Within DFT-r2SCAN, a (100) slab of dimolybdenum nitride (Pbcn) (outermost layer a half layer of N, subsurface 2 Mo) is found to have a γ_surf of 2.31 J/m².
Within DFT-r2SCAN, a (10-10) slab of TiP-type zirconium monoarsenide (P63/mmc) (outermost layer As (out of Zr2As), subsurface 2 Zr (out of Zr2As) and 2 As) is found to have a γ_surf of 1.17 J/m².
A (101) slab of MgHgCd2Se4 (I-42m) (outermost layer a half layer of Hg, subsurface Se) was studied in r²SCAN+rVV10, where its γ_surf equals 0.60 J/m².
Within DFT-r2SCAN, a (100) slab of TiSi2O6 (C2/c) (outermost layer a half layer of O, subsurface Si, a half layer of O and O) is found to have a γ_surf of 0.80 J/m².
Within DFT-r2SCAN, the (110) surface of Hf2CuSb3 (P-4m2) (ending in half a plane of Hf2Sb2 over CuSb) is found to have a γ_surf of 0.61 J/m².
A (102) slab of SrAgSeF (P4/nmm) (outermost layer AgF, subsurface Se) was studied in DFT-r2SCAN, where its γ_surf equals 0.51 J/m².
Within DFT-r2SCAN, a (010) slab of Ca3CuIrO6 (C2/c) (outermost layer Ca2O2, subsurface Ca) is found to have a γ_surf of 1.05 J/m².
A (100) slab of ordered TiGe0.5Si1.5 (Pmmn) (outermost layer Ti2GeSi3, subsurface Ti2GeSi3) was studied in DFT-r2SCAN, where its γ_surf equals 1.99 J/m².
The (100) surface of ZrSnTe (P4/nmm) (ending in half a plane of ZrSnTe over ZrSnTe) was studied in DFT-r2SCAN, where its γ_surf equals 0.91 J/m².
Within r²SCAN+rVV10, a (210) slab of Sr3LaP3 (P213) (outermost layer 2 Sr, subsurface P) is found to have a γ_surf of 1.10 J/m².
Within DFT-r2SCAN, a (100) slab of Ca7Ni4Sn13 (P4/m) (outermost layer a half layer of Ca, subsurface Sn) is found to have a γ_surf of 0.82 J/m².
Within DFT-r2SCAN, a (20-1) slab of Ba2Nb6O15(TeO3)2 (C2/m) (outermost layer a half layer of O, subsurface O) is found to have a γ_surf of 0.73 J/m².
A (010) slab of RbBiSiS4 (P21/c) (outermost layer a half layer of S, subsurface a half layer of S and S) was studied in r²SCAN+rVV10, where its γ_surf equals 0.36 J/m².
A (121) slab of Y2ZnS4 (Pnma) (outermost layer S, subsurface 2 S) was studied in DFT-r2SCAN, where its γ_surf equals 0.71 J/m².
A (001) slab of YNiGe2 (Cmcm) (outermost layer YNiGe2, subsurface YNiGe2) was studied in DFT-r2SCAN, where its γ_surf equals 1.06 J/m².
A (001) slab of NaCdSb (Pnma) (outermost layer Na, subsurface Sb) was studied in r²SCAN+rVV10, where its γ_surf equals 0.53 J/m².
Within r²SCAN+rVV10, a (103) slab of BiOS (I4/mmm) (outermost layer O, subsurface S) is found to have a γ_surf of 0.70 J/m².
Within DFT-r2SCAN, a (120) slab of Ga2SnO4 (Ama2) (outermost layer a half layer of O, subsurface O and Ga) is found to have a γ_surf of 1.04 J/m².
Within DFT-r2SCAN, a (001) slab of TmCuAs2 (P4/nmm) (outermost layer a half layer of As, subsurface Tm) is found to have a γ_surf of 1.04 J/m².
A (010) slab of KAuS5 (Ibam) (outermost layer a half layer of K, subsurface AuS2) was studied in DFT-r2SCAN, where its γ_surf equals 0.22 J/m².
A (110) slab of MgIn3 (Pm-3m) (outermost layer a half layer of MgIn, subsurface 2 In) was studied in DFT-r2SCAN, where its γ_surf equals 0.47 J/m².
Within DFT-r2SCAN, a (11-1) slab of Mg3PdO2(BO3)2 (C2/m) (outermost layer O, subsurface 2 O) is found to have a γ_surf of 1.15 J/m².
Within DFT-r2SCAN, the (10-10) surface of La9In3C2 (P-3m1) (ending in half a plane of LaIn over 2 La) is found to have a γ_surf of 0.83 J/m².
The (001) surface of YWC2 (Pnma) (ending in C over W) was studied in DFT-r2SCAN, where its γ_surf equals 1.84 J/m².